First-principles data

hexagonal TiSe (P6₃/mmc) (+1% axial strain along [0001] at fixed cross-section) was studied in DFT (LDA), where its minimum optical phonon frequency ω_min at the Γ point (imaginary modes negative) equals 173.7 cm-1.